{"formula": "Cu2NbO4F", "sg": "P21/c, #14", "xc": "DFT-r2SCAN", "ΔE_f [eV atom⁻¹]": -1.90}
{"formula": "CrMnAsF", "sg": "P21/m", "xc": "r²SCAN+rVV10", "ΔE_f [eV atom⁻¹]": -1.25}